First-principles data

Q: What does transition-state theory on HSE06-D3(BJ)//r2SCAN+rVV10 give for the reaction O-[C4H12NSi]* + MoCl5 → O-MoCl4* + [C4H12NSi]Cl at a full inhibitor layer of bis(dimethylamino)dimethylsilane (bound by SiMe2(NMe2)2 + H* → SiC4H12N* + C2H7N; 2.1 per nm²), less one molecule per cell, on a-SiO₂ (4.1 OH/nm²) (supercell area 1.45 nm², p_gas = 10 Pa) (remark: not checked against measurements; its electronic state is in doubt; one patch of a glass that a learned potential made; the reference layer relaxed to a lower form; the slab has a lower form; with estimated vibrations)?
A: The common logarithm of the net per-site reaction rate in s⁻¹ at 250 °C, competition from other reactions ignored is -16.3, the common logarithm of the net per-site reaction rate in s⁻¹ at 400 °C, competition from other reactions ignored is -12.8 and the common logarithm of the net per-site reaction rate in s⁻¹ at 550 °C, competition from other reactions ignored is -10.6.